Calculated properties

When Mg3Zn2CdS3Se3 (P31m) is calculated with PBE (remark: doubtful: it includes the strain energy of another functional's geometry), the energy of mixing ΔE_mix (reference states: MgCdSSe and MgZnSSe, both in space group P3m1) is -4.707 meV per atom. When Mg3ZnCd2S3Se3 (P31m) is calculated with PBE (remark: doubtful: it includes the strain energy of another functional's geometry), the energy of mixing ΔE_mix (reference states: MgCdSSe and MgZnSSe, both in space group P3m1) is -4.047 meV per atom.